Simulation summary

r2SCAN gives Na2Se2O7 (#2) a pressure coefficient of the band gap dE_g/dP of 25.8 meV/GPa, a computed dE_g/d ln V of -0.74 eV, a computed V(∂E_g^dir/∂V) of -1.43 eV and a B of 28.7 GPa.

r²SCAN+rVV10 gives the praseodymium lutetium selenide PrLuSe3 (#63) (remark: 4f levels left out) a pressure coefficient of the band gap dE_g/dP of -40.6 meV/GPa, a computed dE_g/d ln V of 2.93 eV, a computed V(∂E_g^dir/∂V) of 2.01 eV and a B of 72.0 GPa.

r²SCAN+U predicts that the calcium zinc vanadium fluoride CaZnVF6 (#163) has a pressure coefficient of the band gap dE_g/dP of 23.8 meV/GPa, a computed dE_g/d ln V of -1.88 eV, a computed V(∂E_g^dir/∂V) of -1.92 eV, a volume scaling exponent of the magnetic moment of 0.01 and a B of 78.9 GPa.

r2SCAN gives the lutetium aluminum oxide Lu3AlO6 (#148) a pressure coefficient of the band gap dE_g/dP of 29.2 meV/GPa, a computed dE_g/d ln V of -5.15 eV, a computed V(∂E_g^dir/∂V) of -5.39 eV and a B of 176 GPa.

r2SCAN predicts that the silver scandium selenide AgScSe2 (#113) has a pressure coefficient of the band gap dE_g/dP of -18.3 meV/GPa, a computed dE_g/d ln V of 1.20 eV, a computed V(∂E_g^dir/∂V) of 1.34 eV and a B of 65.5 GPa.

r2SCAN predicts that Na2Cu(OH)4 (#33) has a pressure coefficient of the band gap dE_g/dP of -16.2 meV/GPa, a computed dE_g/d ln V of 0.65 eV, a computed V(∂E_g^dir/∂V) of 1.71 eV, a volume scaling exponent of the magnetic moment of 0.06 and a B of 40.1 GPa.

r2SCAN gives CsIn(HPO4)2 (#2) a pressure coefficient of the band gap dE_g/dP of 116 meV/GPa, a computed dE_g/d ln V of -5.80 eV, a computed V(∂E_g^dir/∂V) of -5.82 eV and a B of 50.2 GPa.

r2SCAN predicts that La3ReO8 (Cmcm) has a pressure coefficient of the band gap dE_g/dP of -6.2 meV/GPa, a computed dE_g/d ln V of 0.80 eV, a computed V(∂E_g^dir/∂V) of 1.27 eV and a B of 128 GPa.